TaNbN$_2$ (space group P-6), biaxial ε$_∥$ = -1.5%, (0001) plane | MACE-MPA-0 (machine-learned potential) | average volume per atom: 11.2 Å³ per atom
In8N5P3 (space group P3m1), +3% biaxial strain in the (0001) plane | r²SCAN | strain-induced change in total energy: 15.67 meV/atom | mean in-plane normal stress in the tension-positive convention: 4.340 GPa
InGa$_5$N$_5$Sb (space group P3m1) | HSE | theoretical bandgap energy: 0.00 eV
CaZnMnO$_4$ (space group I4mm) | GGA-PBEsol | crystallographic density D$_x$: 4.963 g/cm³ | average nearest-neighbor distance ⟨d$_{NN}$⟩: 1.896 Å | cell parameter a: 3.642 Å | c lattice constant: 11.32 Å | mean first-shell distance ⟨R⟩ for the Zn site: 1.925 Å